Sc$_{3}$Pd (Immm, no. 71) by r2SCAN meta-GGA → density of states at the Fermi level 1.09 per eV per atom
NaMgPdCl$_{6}$ (C2/c, no. 15) by r2SCAN meta-GGA → size of the Mg NMR quadrupolar coupling C$_{Q}$ 2.41 MHz, frequency of the uppermost Mg NQR line 0.685 MHz